Relaxed structures from a DFT study of Cl on Se's site beside a vacancy of Se in the same plane in free-standing monolayer 2H-MoSe2

They can include metastable forms and reference structures, such as a clean host or a free molecule. Learned potentials proposed many of the starting structures, and made any amorphous part.

A slab (ClMo36Se70, charge +2, net moment 1 μB), relaxed in r2SCAN+rVV10:
107
Lattice="19.822 0 0 -9.911 17.1663 0 0 0 19" pbc="T T F"
Se -1.667 4.765 7.731
Se 1.645 4.777 7.85
Se 0.013 7.603 7.849
Se -0.027 1.904 7.85
Se 3.301 1.924 7.898
Se 6.604 1.916 7.923
Se 9.911 1.919 7.924
Se 13.222 1.916 7.899
Se 16.55 1.925 7.852
Se 4.95 4.782 7.925
Se 8.259 4.779 7.939
Se 11.561 4.779 7.92
Se 14.874 4.798 7.859
Se -3.325 7.605 7.854
Se 3.312 7.626 7.919
Se 6.606 7.631 7.943
Se 9.906 7.637 7.943
Se 13.209 7.634 7.916
Se -4.965 10.488 7.915
Se -1.649 10.488 7.895
Se 1.657 10.482 7.916
Se 4.958 10.492 7.942
Se 8.26 10.49 7.95
Se 11.554 10.488 7.941
Se -6.614 13.349 7.935
Se 6.611 13.349 7.944
Se 9.907 13.35 7.941
Se -3.31 13.351 7.919
Se 0.004 13.355 7.92
Se 3.316 13.352 7.934
Se -8.279 16.205 7.914
Se -4.964 16.219 7.918
Se -1.65 16.218 7.924
Se 1.659 16.215 7.925
Se 4.972 16.223 7.921
Se 8.271 16.204 7.913
Mo -1.651 2.974 9.448
Mo -0.09 5.656 9.446
Mo 1.613 2.877 9.515
Mo 14.909 2.892 9.521
Mo -3.22 5.672 9.464
Mo -1.657 8.533 9.51
Mo -0.011 0.02 9.553
Mo 3.277 0.016 9.563
Mo 6.599 0.006 9.579
Mo 9.918 0.012 9.58
Mo 13.232 0.02 9.572
Mo 16.555 0.037 9.557
Mo 4.942 2.874 9.578
Mo 8.255 2.865 9.588
Mo 11.582 2.869 9.573
Mo 3.264 5.716 9.569
Mo 6.597 5.723 9.599
Mo 9.92 5.729 9.596
Mo 13.233 5.726 9.566
Mo -4.945 8.566 9.561
Mo 1.639 8.554 9.559
Mo 4.949 8.58 9.597
Mo 8.254 8.582 9.608
Mo 11.572 8.577 9.597
Mo -3.301 11.427 9.567
Mo 0 11.432 9.568
Mo 3.295 11.439 9.592
Mo 6.608 11.443 9.607
Mo 13.214 11.435 9.591
Mo 9.912 11.45 9.608
Mo -4.959 14.313 9.582
Mo -1.656 14.302 9.577
Mo 1.66 14.305 9.584
Mo 4.964 14.323 9.593
Mo 8.261 14.316 9.599
Mo 11.557 14.312 9.596
Cl -0.052 1.996 11.075
Se 3.258 1.935 11.205
Se 6.594 1.911 11.24
Se 9.925 1.918 11.238
Se 13.265 1.939 11.211
Se 16.594 2.029 11.169
Se 1.515 4.758 11.168
Se 4.918 4.773 11.242
Se 11.594 4.768 11.24
Se 14.978 4.778 11.176
Se -3.25 7.529 11.169
Se -0.061 7.516 11.161
Se 3.275 7.615 11.237
Se 13.243 7.618 11.239
Se -1.649 10.435 11.201
Se -4.937 10.466 11.234
Se 1.63 10.457 11.232
Se -3.305 13.338 11.232
Se -0.003 13.341 11.232
Se -6.602 13.352 11.246
Se 3.307 13.356 11.248
Se -8.278 16.243 11.231
Se -4.976 16.231 11.232
Se -1.651 16.215 11.234
Se 1.667 16.224 11.234
Se 8.266 16.246 11.234
Se 4.985 16.259 11.231
Se 8.261 4.769 11.252
Se 6.595 7.625 11.264
Se 9.917 7.629 11.262
Se 4.942 10.489 11.258
Se 8.26 10.491 11.269
Se 11.57 10.485 11.259
Se 6.605 13.362 11.259
Se 9.911 13.362 11.264

A slab (ClMo36Se70, charge +1), relaxed in r2SCAN+rVV10:
107
Lattice="19.822 0 0 -9.911 17.1663 0 0 0 19" pbc="T T F"
Se -1.669 4.766 7.733
Se -3.326 7.61 7.849
Se 0.014 7.601 7.849
Se -0.026 1.903 7.851
Se 3.3 1.924 7.896
Se 6.606 1.919 7.925
Se 9.911 1.917 7.924
Se 13.218 1.917 7.901
Se 16.55 1.926 7.851
Se 1.645 4.779 7.854
Se 4.951 4.781 7.927
Se 8.256 4.779 7.938
Se 11.56 4.782 7.92
Se 14.871 4.797 7.852
Se 3.31 7.628 7.92
Se 6.608 7.633 7.945
Se 9.905 7.635 7.943
Se 13.202 7.636 7.915
Se -4.965 10.487 7.916
Se -1.653 10.489 7.895
Se 1.659 10.483 7.917
Se 4.959 10.49 7.943
Se 11.555 10.491 7.941
Se -6.617 13.349 7.933
Se 6.611 13.349 7.943
Se 9.907 13.346 7.944
Se -3.309 13.353 7.919
Se 0.005 13.353 7.92
Se 3.313 13.353 7.935
Se -8.278 16.206 7.914
Se -4.963 16.217 7.921
Se -1.652 16.219 7.923
Se 1.659 16.218 7.923
Se 4.973 16.22 7.921
Se 8.269 16.203 7.914
Se 8.258 10.49 7.951
Mo -1.65 2.973 9.447
Mo -0.093 5.657 9.449
Mo 1.614 2.876 9.514
Mo 14.911 2.893 9.517
Mo -3.229 5.676 9.454
Mo -1.654 8.532 9.508
Mo -0.011 0.018 9.552
Mo 3.277 0.02 9.562
Mo 6.6 0.008 9.578
Mo 9.916 0.007 9.579
Mo 13.233 0.018 9.57
Mo 16.554 0.041 9.556
Mo 4.939 2.871 9.577
Mo 8.258 2.868 9.587
Mo 11.577 2.874 9.571
Mo 3.268 5.718 9.569
Mo 6.597 5.724 9.598
Mo 9.917 5.725 9.595
Mo 13.239 5.727 9.561
Mo 1.636 8.553 9.558
Mo 4.947 8.578 9.597
Mo 8.257 8.583 9.608
Mo 11.566 8.581 9.594
Mo 14.876 8.561 9.557
Mo -3.305 11.431 9.565
Mo -0.002 11.429 9.565
Mo 3.299 11.438 9.591
Mo 6.607 11.446 9.607
Mo 9.91 11.445 9.607
Mo 13.216 11.438 9.59
Mo -8.265 14.314 9.595
Mo -4.963 14.308 9.581
Mo -1.653 14.305 9.575
Mo 1.656 14.309 9.582
Mo 4.965 14.319 9.592
Mo 8.261 14.315 9.599
Cl -0.051 1.995 11.071
Se 3.257 1.935 11.204
Se 6.596 1.914 11.236
Se 9.925 1.916 11.234
Se 13.262 1.941 11.204
Se 16.594 2.032 11.167
Se 1.518 4.759 11.165
Se 4.919 4.771 11.24
Se 11.596 4.772 11.234
Se 14.979 4.779 11.17
Se -3.251 7.53 11.163
Se -0.062 7.517 11.161
Se 3.273 7.616 11.235
Se 13.238 7.619 11.233
Se -1.653 10.435 11.196
Se -4.938 10.462 11.229
Se 1.63 10.459 11.228
Se -3.303 13.34 11.228
Se -0.003 13.339 11.229
Se -6.604 13.352 11.245
Se 3.303 13.357 11.244
Se -8.277 16.245 11.229
Se -4.975 16.228 11.226
Se -1.653 16.216 11.232
Se 1.667 16.227 11.231
Se 8.264 16.246 11.231
Se 4.985 16.257 11.227
Se 8.259 4.769 11.251
Se 6.597 7.627 11.261
Se 9.919 7.626 11.259
Se 4.943 10.487 11.257
Se 8.257 10.491 11.267
Se 11.572 10.486 11.257
Se 6.605 13.363 11.258
Se 9.912 13.359 11.26

A slab (ClMo36Se70, charge +1, net moment 2 μB), relaxed in r2SCAN+rVV10:
107
Lattice="19.822 0 0 -9.911 17.1663 0 0 0 19" pbc="T T F"
Se 0.02 1.877 7.789
Se 16.502 1.888 7.78
Se -1.661 4.754 7.813
Se 1.671 4.771 7.816
Se 14.866 4.798 7.841
Se -3.33 7.62 7.828
Se 0.022 7.646 7.795
Se 3.304 1.926 7.863
Se 6.609 1.917 7.886
Se 9.91 1.917 7.887
Se 13.214 1.919 7.87
Se 4.96 4.778 7.885
Se 8.261 4.777 7.9
Se 11.563 4.781 7.888
Se 3.311 7.63 7.881
Se 6.611 7.631 7.899
Se 9.911 7.632 7.903
Se 13.21 7.631 7.893
Se -4.964 10.485 7.882
Se -1.655 10.493 7.863
Se 1.66 10.495 7.872
Se 4.96 10.489 7.892
Se 8.26 10.485 7.902
Se 11.559 10.485 7.899
Se -6.612 13.344 7.89
Se 6.61 13.343 7.888
Se 9.911 13.339 7.892
Se -3.309 13.354 7.879
Se 0.001 13.356 7.877
Se 3.307 13.351 7.885
Se -8.268 16.195 7.865
Se -4.961 16.217 7.88
Se -1.654 16.22 7.884
Se 1.653 16.218 7.879
Se 4.956 16.205 7.869
Se 8.267 16.193 7.862
Mo 18.14 2.816 9.385
Mo -0.024 5.757 9.414
Mo -0.002 0.002 9.498
Mo 3.279 0.014 9.521
Mo 6.6 0.008 9.54
Mo 9.914 0.006 9.54
Mo 13.228 0.009 9.528
Mo 16.532 0.021 9.503
Mo 1.625 2.877 9.482
Mo 4.947 2.869 9.539
Mo 8.259 2.866 9.55
Mo 11.571 2.871 9.539
Mo 14.906 2.882 9.494
Mo -3.263 5.726 9.462
Mo 3.285 5.716 9.529
Mo 13.229 5.721 9.543
Mo -1.65 8.543 9.482
Mo -4.943 8.573 9.539
Mo 1.635 8.576 9.519
Mo -3.306 11.437 9.53
Mo 0.001 11.438 9.525
Mo 3.303 11.442 9.543
Mo -4.962 14.308 9.54
Mo -1.654 14.306 9.535
Mo 1.654 14.309 9.537
Mo 4.962 14.31 9.54
Mo 8.26 14.305 9.544
Mo 11.559 14.307 9.547
Mo 6.601 5.725 9.556
Mo 9.918 5.725 9.558
Mo 4.952 8.582 9.55
Mo 8.259 8.581 9.563
Mo 11.566 8.582 9.56
Mo 6.607 11.443 9.555
Mo 9.912 11.442 9.559
Mo 13.215 11.438 9.55
Cl -0.048 1.954 11.027
Se 16.569 1.972 11.145
Se 1.545 4.78 11.128
Se 3.265 1.931 11.167
Se 6.599 1.912 11.201
Se 9.921 1.911 11.2
Se 13.252 1.929 11.171
Se 4.931 4.771 11.202
Se 8.258 4.769 11.212
Se 11.582 4.766 11.207
Se 14.954 4.777 11.151
Se -3.257 7.572 11.158
Se -0.041 7.567 11.152
Se 3.28 7.623 11.186
Se 6.598 7.629 11.216
Se 9.914 7.628 11.22
Se 13.231 7.624 11.204
Se -4.942 10.48 11.198
Se -1.651 10.452 11.162
Se 1.639 10.476 11.187
Se 4.947 10.49 11.209
Se 8.257 10.491 11.218
Se 11.568 10.49 11.217
Se -3.303 13.347 11.191
Se -0.002 13.345 11.189
Se -6.606 13.353 11.203
Se 3.304 13.357 11.197
Se 6.605 13.358 11.206
Se 9.909 13.356 11.21
Se -8.277 16.233 11.182
Se -4.975 16.227 11.188
Se -1.654 16.215 11.193
Se 1.664 16.222 11.191
Se 4.978 16.237 11.181
Se 8.261 16.234 11.171

A slab (ClMo36Se70, net moment 1 μB), relaxed in r2SCAN+rVV10:
107
Lattice="19.822 0 0 -9.911 17.1663 0 0 0 19" pbc="T T F"
Se -1.648 4.75 7.736
Se -0.005 1.904 7.841
Se 16.507 1.9 7.821
Se 1.668 4.77 7.841
Se 0.014 7.642 7.824
Se 3.303 1.924 7.897
Se 6.606 1.917 7.929
Se 9.905 1.916 7.928
Se 13.202 1.913 7.9
Se 4.959 4.778 7.924
Se 8.261 4.778 7.943
Se 11.567 4.779 7.927
Se 14.881 4.791 7.868
Se -3.315 7.602 7.862
Se 3.312 7.631 7.912
Se 6.612 7.632 7.944
Se 9.913 7.631 7.949
Se 13.213 7.63 7.925
Se -4.961 10.481 7.923
Se -1.657 10.5 7.894
Se 1.657 10.496 7.911
Se 4.96 10.492 7.938
Se 11.562 10.487 7.947
Se -6.614 13.347 7.939
Se 6.611 13.348 7.938
Se 9.911 13.345 7.944
Se -3.312 13.357 7.923
Se -0.002 13.359 7.919
Se 3.307 13.354 7.93
Se -8.274 16.205 7.913
Se -4.964 16.218 7.926
Se -1.658 16.22 7.927
Se 1.649 16.217 7.922
Se 4.958 16.211 7.914
Se 8.266 16.202 7.907
Se 8.262 10.488 7.951
Mo 18.109 2.911 9.416
Mo -0.065 5.719 9.412
Mo -0.011 0.017 9.54
Mo 16.537 0.031 9.543
Mo 1.627 2.887 9.508
Mo 14.892 2.875 9.52
Mo -3.199 5.663 9.469
Mo -1.65 8.551 9.509
Mo 1.634 8.567 9.545
Mo 3.277 0.02 9.565
Mo 6.598 0.009 9.583
Mo 9.91 0.006 9.582
Mo 13.222 0.012 9.567
Mo 4.942 2.869 9.578
Mo 8.256 2.866 9.591
Mo 11.569 2.868 9.575
Mo 3.277 5.721 9.557
Mo 6.6 5.723 9.597
Mo 9.921 5.722 9.599
Mo 13.245 5.722 9.568
Mo -4.938 8.557 9.564
Mo 4.949 8.581 9.59
Mo 8.261 8.582 9.608
Mo 11.573 8.578 9.6
Mo -6.602 11.436 9.595
Mo -3.304 11.437 9.569
Mo -0.003 11.438 9.563
Mo 3.298 11.442 9.585
Mo 6.607 11.446 9.601
Mo 9.914 11.443 9.607
Mo -8.263 14.315 9.595
Mo -4.963 14.31 9.586
Mo -1.656 14.308 9.578
Mo 1.651 14.31 9.58
Mo 4.959 14.315 9.586
Mo 8.259 14.314 9.592
Cl -0.075 1.999 11.048
Se 3.254 1.94 11.204
Se 6.593 1.915 11.241
Se 9.92 1.913 11.239
Se 13.249 1.931 11.206
Se 16.564 2.006 11.175
Se 1.515 4.783 11.151
Se 4.917 4.774 11.236
Se 11.6 4.767 11.239
Se 14.991 4.765 11.176
Se -3.231 7.526 11.171
Se -0.058 7.537 11.162
Se 3.269 7.619 11.221
Se 13.248 7.613 11.239
Se -1.651 10.446 11.198
Se -4.932 10.46 11.233
Se 1.631 10.463 11.221
Se 4.942 10.488 11.249
Se -3.304 13.344 11.233
Se -0.004 13.342 11.229
Se -6.605 13.353 11.247
Se 3.3 13.357 11.239
Se -8.284 16.249 11.226
Se -4.979 16.23 11.231
Se -1.657 16.216 11.236
Se 1.661 16.224 11.232
Se 4.978 16.25 11.22
Se 8.259 16.251 11.218
Se 8.259 4.769 11.253
Se 6.595 7.628 11.256
Se 9.921 7.625 11.261
Se 8.258 10.491 11.264
Se 11.575 10.485 11.259
Se 6.604 13.364 11.251
Se 9.91 13.361 11.256

A slab (ClMo36Se70, net moment 3 μB), relaxed in r2SCAN+rVV10:
107
Lattice="19.822 0 0 -9.911 17.1663 0 0 0 19" pbc="T T F"
Se 0.029 1.874 7.787
Se 16.502 1.892 7.794
Se -1.667 4.76 7.839
Se 1.703 4.752 7.788
Se 14.818 4.764 7.796
Se -3.324 7.667 7.792
Se 0.015 7.66 7.792
Se 3.316 1.914 7.858
Se 6.613 1.909 7.88
Se 9.906 1.907 7.882
Se 13.205 1.906 7.866
Se 4.971 4.771 7.875
Se 8.259 4.771 7.891
Se 11.546 4.77 7.872
Se 3.312 7.629 7.874
Se 6.611 7.63 7.892
Se 9.906 7.631 7.892
Se 13.205 7.634 7.872
Se -4.965 10.503 7.87
Se -1.653 10.502 7.863
Se 1.659 10.5 7.871
Se 4.959 10.491 7.892
Se 8.259 10.489 7.9
Se 11.558 10.491 7.891
Se 6.61 13.348 7.894
Se 9.911 13.345 7.895
Se -6.612 13.35 7.89
Se -3.307 13.359 7.879
Se 0.001 13.358 7.88
Se 3.307 13.353 7.891
Se -8.266 16.196 7.869
Se -4.956 16.213 7.879
Se -1.653 16.215 7.885
Se 1.651 16.213 7.883
Se 4.957 16.207 7.876
Se 8.269 16.2 7.873
Mo 18.171 2.813 9.393
Mo 0.043 5.726 9.385
Mo 16.468 5.749 9.398
Mo 0.008 0.009 9.504
Mo 3.288 0.008 9.521
Mo 6.602 0.005 9.539
Mo 9.912 0.003 9.541
Mo 13.22 0.005 9.531
Mo 16.531 0.021 9.509
Mo 1.643 2.873 9.474
Mo 4.957 2.864 9.532
Mo 8.259 2.861 9.544
Mo 11.561 2.865 9.53
Mo 14.881 2.877 9.492
Mo 3.295 5.705 9.516
Mo 6.605 5.721 9.547
Mo 9.912 5.722 9.546
Mo 13.217 5.712 9.512
Mo -4.944 8.584 9.51
Mo -1.655 8.56 9.483
Mo 1.637 8.577 9.509
Mo 4.954 8.58 9.543
Mo 11.562 8.583 9.543
Mo -6.607 11.442 9.544
Mo -3.308 11.445 9.527
Mo 0.001 11.443 9.527
Mo 3.302 11.441 9.544
Mo -8.261 14.308 9.549
Mo -4.959 14.309 9.541
Mo -1.654 14.306 9.539
Mo 1.651 14.308 9.542
Mo 4.961 14.311 9.546
Mo 8.262 14.308 9.549
Mo 8.258 8.581 9.555
Mo 6.607 11.444 9.555
Mo 9.912 11.444 9.556
Cl -0.023 1.958 11.043
Se 16.567 1.984 11.137
Se 1.57 4.768 11.135
Se 14.932 4.781 11.141
Se -0.036 7.549 11.127
Se -3.274 7.566 11.137
Se 3.276 1.928 11.161
Se 6.602 1.91 11.197
Se 9.918 1.911 11.197
Se 13.239 1.926 11.168
Se 4.937 4.768 11.192
Se 8.259 4.767 11.203
Se 11.581 4.768 11.19
Se 3.279 7.615 11.173
Se 6.6 7.626 11.208
Se 9.918 7.626 11.207
Se 13.236 7.618 11.173
Se -4.944 10.474 11.187
Se -1.653 10.457 11.162
Se 1.638 10.47 11.186
Se 4.947 10.485 11.205
Se 8.259 10.489 11.213
Se 11.57 10.484 11.207
Se -3.304 13.346 11.193
Se -0.003 13.345 11.193
Se -6.604 13.35 11.202
Se 3.303 13.354 11.2
Se 6.607 13.358 11.207
Se 9.912 13.355 11.21
Se -8.269 16.233 11.185
Se -4.97 16.224 11.19
Se -1.655 16.214 11.196
Se 1.659 16.22 11.195
Se 4.975 16.239 11.185
Se 8.264 16.241 11.174

A slab (ClMo36Se70, charge +1), relaxed in HSE06:
107
Lattice="19.6876 0 0 -9.8438 17.05 0 0 0 19" pbc="T T F"
Se -1.659 4.735 7.747
Se -0.029 1.891 7.856
Se 3.276 1.911 7.901
Se 6.56 1.905 7.927
Se 9.843 1.903 7.927
Se 13.128 1.903 7.904
Se 16.44 1.912 7.856
Se 1.63 4.748 7.862
Se 4.916 4.748 7.93
Se 8.2 4.746 7.94
Se 11.483 4.749 7.923
Se 14.773 4.766 7.858
Se 0.015 7.549 7.856
Se -3.302 7.555 7.857
Se 3.286 7.576 7.925
Se 6.563 7.581 7.946
Se 9.838 7.582 7.944
Se 13.115 7.583 7.92
Se -4.931 10.414 7.92
Se -1.642 10.417 7.901
Se 1.647 10.411 7.922
Se 4.925 10.418 7.945
Se 11.478 10.419 7.942
Se -6.571 13.258 7.936
Se -3.286 13.262 7.923
Se 0.004 13.262 7.924
Se 3.29 13.261 7.938
Se 6.566 13.259 7.944
Se 9.841 13.257 7.945
Se -8.223 16.098 7.919
Se -4.929 16.106 7.924
Se -1.641 16.108 7.926
Se 1.647 16.107 7.926
Se 4.939 16.109 7.924
Se 8.214 16.095 7.92
Se 8.202 10.419 7.951
Mo -1.64 2.951 9.447
Mo 1.6 2.856 9.514
Mo 14.811 2.871 9.515
Mo -3.208 5.638 9.457
Mo -0.092 5.621 9.45
Mo -1.642 8.474 9.508
Mo -0.012 0.02 9.552
Mo 3.256 0.019 9.56
Mo 6.555 0.008 9.574
Mo 9.848 0.007 9.574
Mo 13.143 0.017 9.565
Mo 16.441 0.04 9.553
Mo 8.201 2.848 9.582
Mo 4.905 2.85 9.573
Mo 11.498 2.854 9.567
Mo 3.245 5.68 9.566
Mo 6.551 5.685 9.593
Mo 9.85 5.686 9.589
Mo 13.149 5.687 9.559
Mo 1.626 8.496 9.557
Mo 4.914 8.52 9.592
Mo 8.201 8.525 9.601
Mo 11.488 8.523 9.589
Mo 14.775 8.502 9.556
Mo -3.282 11.353 9.563
Mo -0.002 11.352 9.563
Mo 3.277 11.36 9.587
Mo 6.562 11.368 9.6
Mo 9.843 11.367 9.6
Mo 13.127 11.36 9.585
Mo -8.208 14.217 9.59
Mo -4.928 14.21 9.577
Mo -1.642 14.207 9.572
Mo 1.644 14.211 9.578
Mo 4.932 14.221 9.587
Mo 8.205 14.218 9.593
Cl -0.051 1.987 11.059
Se 3.236 1.921 11.195
Se 6.552 1.9 11.225
Se 9.857 1.902 11.223
Se 13.171 1.926 11.193
Se 16.476 2.015 11.159
Se 1.509 4.728 11.159
Se 4.886 4.738 11.229
Se 8.202 4.736 11.238
Se 11.516 4.739 11.224
Se 14.874 4.743 11.164
Se -3.229 7.481 11.157
Se -0.061 7.469 11.156
Se 3.253 7.565 11.226
Se 6.553 7.575 11.248
Se 9.851 7.575 11.246
Se 13.148 7.567 11.223
Se -4.905 10.391 11.219
Se -1.642 10.365 11.188
Se 1.62 10.389 11.219
Se 4.911 10.416 11.245
Se 11.493 10.415 11.244
Se -3.281 13.249 11.218
Se -0.003 13.249 11.218
Se -6.56 13.261 11.233
Se 3.281 13.266 11.232
Se 6.561 13.271 11.245
Se 9.845 13.268 11.247
Se -8.219 16.133 11.219
Se -4.94 16.117 11.217
Se -1.642 16.105 11.221
Se 1.654 16.116 11.22
Se 4.95 16.144 11.216
Se 8.205 16.134 11.221
Se 8.202 10.42 11.253

A slab (ClMo36Se70, net moment 1 μB), relaxed in HSE06:
107
Lattice="19.6876 0 0 -9.8438 17.05 0 0 0 19" pbc="T T F"
Se 0.001 1.888 7.841
Se 16.393 1.884 7.823
Se -1.637 4.718 7.752
Se 1.661 4.732 7.844
Se 0.013 7.595 7.826
Se 3.283 1.908 7.901
Se 6.562 1.902 7.929
Se 9.837 1.901 7.928
Se 13.112 1.898 7.901
Se 4.927 4.743 7.924
Se 8.205 4.744 7.942
Se 11.486 4.746 7.926
Se 14.776 4.757 7.866
Se -3.294 7.554 7.862
Se 3.289 7.579 7.914
Se 6.567 7.58 7.943
Se 9.844 7.58 7.946
Se 13.121 7.579 7.925
Se -4.928 10.412 7.924
Se -1.646 10.429 7.898
Se 1.646 10.425 7.913
Se 4.926 10.421 7.937
Se 8.206 10.417 7.949
Se 11.483 10.416 7.945
Se -6.569 13.256 7.939
Se -3.289 13.266 7.925
Se -0.002 13.268 7.921
Se 3.284 13.263 7.931
Se 6.565 13.258 7.938
Se 9.844 13.255 7.943
Se -8.217 16.095 7.916
Se -4.929 16.106 7.928
Se -1.646 16.109 7.928
Se 1.637 16.106 7.923
Se 4.923 16.1 7.915
Se 8.211 16.093 7.912
Mo 17.991 2.878 9.412
Mo -0.053 5.686 9.41
Mo -0.01 0.016 9.538
Mo 16.423 0.028 9.54
Mo 1.621 2.862 9.509
Mo 14.788 2.857 9.515
Mo -3.193 5.631 9.461
Mo -1.641 8.494 9.507
Mo 1.624 8.511 9.541
Mo 3.257 0.017 9.562
Mo 6.554 0.008 9.578
Mo 9.843 0.005 9.576
Mo 13.131 0.011 9.561
Mo 4.911 2.847 9.572
Mo 8.2 2.846 9.584
Mo 11.489 2.848 9.568
Mo 3.258 5.681 9.551
Mo 6.556 5.684 9.589
Mo 9.853 5.684 9.59
Mo 13.152 5.683 9.56
Mo -4.907 8.5 9.558
Mo 4.916 8.523 9.582
Mo 8.204 8.524 9.598
Mo 11.492 8.521 9.591
Mo -6.558 11.359 9.588
Mo -3.283 11.36 9.564
Mo -0.003 11.361 9.559
Mo 3.277 11.365 9.579
Mo 6.562 11.368 9.593
Mo 9.846 11.366 9.598
Mo -8.207 14.216 9.589
Mo -4.929 14.212 9.58
Mo -1.645 14.21 9.574
Mo 1.64 14.212 9.575
Mo 4.926 14.217 9.579
Mo 8.203 14.216 9.585
Cl -0.07 1.983 11.033
Se 1.514 4.753 11.141
Se 3.239 1.923 11.195
Se 6.551 1.901 11.228
Se 9.852 1.9 11.225
Se 13.156 1.917 11.193
Se 16.447 1.988 11.163
Se 4.887 4.741 11.223
Se 8.203 4.737 11.237
Se 11.519 4.735 11.224
Se 14.881 4.732 11.164
Se -3.215 7.479 11.16
Se -0.056 7.491 11.153
Se 3.249 7.567 11.208
Se 6.551 7.576 11.241
Se 9.853 7.573 11.245
Se 13.155 7.562 11.223
Se -4.901 10.389 11.22
Se -1.641 10.377 11.187
Se 1.621 10.393 11.21
Se 4.91 10.417 11.235
Se 8.201 10.42 11.248
Se 11.494 10.414 11.244
Se -6.561 13.26 11.234
Se -3.282 13.253 11.221
Se -0.004 13.252 11.217
Se 3.278 13.265 11.226
Se 6.559 13.272 11.236
Se 9.842 13.269 11.242
Se -8.225 16.134 11.215
Se -4.942 16.118 11.22
Se -1.644 16.105 11.224
Se 1.649 16.113 11.219
Se 4.943 16.137 11.208
Se 8.201 16.138 11.205

A slab (ClMo36Se70, charge -1, net moment 2 μB), relaxed in r2SCAN+rVV10:
107
Lattice="19.822 0 0 -9.911 17.1663 0 0 0 19" pbc="T T F"
Se -1.666 4.757 7.74
Se 0.013 1.898 7.827
Se 16.509 1.91 7.835
Se 1.686 4.76 7.822
Se 14.842 4.768 7.838
Se -3.316 7.645 7.832
Se 0.004 7.633 7.832
Se 3.319 1.912 7.888
Se 6.614 1.909 7.924
Se 9.905 1.908 7.926
Se 13.199 1.903 7.898
Se 4.964 4.771 7.919
Se 8.259 4.772 7.938
Se 11.554 4.771 7.918
Se 3.31 7.627 7.911
Se 6.609 7.63 7.941
Se 9.907 7.631 7.942
Se 13.207 7.633 7.911
Se -4.962 10.496 7.914
Se -1.654 10.505 7.894
Se 1.654 10.492 7.912
Se 4.957 10.492 7.941
Se 11.559 10.492 7.94
Se -6.612 13.351 7.936
Se -3.308 13.359 7.922
Se 0.001 13.359 7.923
Se 3.307 13.352 7.937
Se 6.61 13.353 7.943
Se 9.911 13.351 7.944
Se -8.269 16.205 7.912
Se -4.955 16.212 7.922
Se -1.653 16.215 7.928
Se 1.649 16.212 7.926
Se 4.958 16.214 7.919
Se 8.268 16.21 7.913
Se 8.259 10.492 7.951
Mo -1.654 2.909 9.412
Mo -3.269 5.704 9.418
Mo -0.026 5.662 9.399
Mo 0.002 0.023 9.54
Mo 16.538 0.031 9.545
Mo 1.648 2.881 9.494
Mo 14.873 2.875 9.518
Mo 13.231 5.717 9.549
Mo -4.942 8.569 9.546
Mo -1.658 8.563 9.508
Mo 1.635 8.562 9.541
Mo 3.288 0.012 9.56
Mo 6.603 0.005 9.582
Mo 9.91 0.003 9.584
Mo 13.217 0.01 9.571
Mo 4.953 2.86 9.571
Mo 8.258 2.861 9.588
Mo 11.564 2.862 9.571
Mo 3.281 5.709 9.551
Mo 6.601 5.719 9.593
Mo 9.916 5.72 9.592
Mo 4.948 8.577 9.588
Mo 8.258 8.582 9.604
Mo 11.568 8.581 9.589
Mo -6.603 11.441 9.589
Mo -3.303 11.443 9.566
Mo -0.004 11.441 9.565
Mo 3.296 11.439 9.588
Mo 6.606 11.447 9.603
Mo 9.913 11.447 9.604
Mo -8.26 14.315 9.594
Mo -4.958 14.309 9.584
Mo -1.654 14.306 9.581
Mo 1.65 14.308 9.586
Mo 4.959 14.316 9.59
Mo 8.263 14.319 9.594
Cl -0.043 1.999 11.067
Se -0.06 7.505 11.137
Se 3.265 1.934 11.195
Se 6.598 1.91 11.239
Se 9.92 1.911 11.239
Se 13.244 1.929 11.207
Se 16.583 2.024 11.156
Se 1.531 4.76 11.163
Se 4.92 4.765 11.23
Se 8.259 4.766 11.248
Se 11.597 4.767 11.229
Se 14.976 4.776 11.161
Se -3.249 7.532 11.158
Se 3.266 7.609 11.215
Se 13.248 7.612 11.217
Se -1.653 10.447 11.198
Se -4.935 10.461 11.225
Se 1.627 10.454 11.222
Se 4.942 10.484 11.249
Se -3.303 13.342 11.234
Se -0.004 13.341 11.233
Se -6.602 13.352 11.245
Se 3.301 13.354 11.243
Se -8.274 16.25 11.224
Se -4.972 16.226 11.231
Se -1.655 16.213 11.238
Se 1.66 16.221 11.236
Se 4.98 16.254 11.223
Se 8.264 16.259 11.216
Se 6.594 7.624 11.253
Se 9.922 7.625 11.252
Se 8.258 10.491 11.26
Se 11.575 10.484 11.252
Se 6.606 13.366 11.252
Se 9.912 13.364 11.255
